Calculated properties

[LAK] La5Cu4As4O4Cl2 in I4/mmm, no. 139, cell and coordinates from the r²SCAN meta-GGA: ⟨vF⟩ = 5.12 ×10⁵ m/s
[LAK] La3Cd2As6 in C2/m, no. 12, r²SCAN geometry, b < c < a setting: ⟨vF⟩ = 13.1 ×10⁵ m/s